DFT results

According to DFT (LDA), LaAgNi (P-6m2) has a density of states within about 0.2 eV of the Fermi level of 0.694 states/eV per atom and a mean Fermi velocity of 3.548 10⁵ m/s.